r2SCAN+rVV10 gives a tetragonal P4mm PbZr₀.₅Ti₀.₅O₃(001) ferroelectric capacitor with Rh(001) electrodes under short-circuit boundary conditions (16 cation planes thick, ending in (Zr,Ti)O2 below and PbO above, ordered alloy, fcc Rh strained to fit the film, single domain, polarized toward the top interface, planes counted from the interface that the polarization points away from) (remark: not checked against measurements; the electrode is strained by up to 6.0%) a cation–anion polar displacement along the film normal in cation plane 7 of 0.35 angstrom, a cation–anion polar displacement along the film normal in cation plane 8 of 0.47 angstrom, a cation–anion polar displacement along the film normal in cation plane 9 of 0.35 angstrom, a cation–anion polar displacement along the film normal in cation plane 10 of 0.47 angstrom, a cation–anion polar displacement along the film normal in cation plane 11 of 0.35 angstrom and a cation–anion polar displacement along the film normal in cation plane 12 of 0.47 angstrom.
r2SCAN+rVV10 gives a shorted capacitor of wurtzite Al0.67Sc0.33N (0001) between Au(001) electrodes (8 cation planes thick, ordered alloy with zigzag chains of the rarer cation, fcc Au strained to fit the film, abrupt single-domain model, planes counted from the interface that the polarization points away from) (remark: not checked against measurements) a cation–anion polar displacement along the film normal in cation plane 7 of 0.47 angstrom and a cation–anion polar displacement along the film normal in cation plane 8 of 0.52 angstrom.
r2SCAN+rVV10 gives a wurtzite Al₀.₆₇Sc₀.₃₃N(0001) film sandwiched between two Mo(110) electrodes under short-circuit boundary conditions (8 cation planes thick, ordered alloy with zigzag chains of the rarer cation, bcc Mo strained to fit the film, single domain, with Mg in place of all the outermost cations at its top interface, polarized away from the top interface, planes counted from the interface that the polarization points away from) (remark: not checked against measurements) a cation–anion polar displacement along the film normal in cation plane 7 of 0.49 angstrom and a cation–anion polar displacement along the film normal in cation plane 8 of 0.52 angstrom.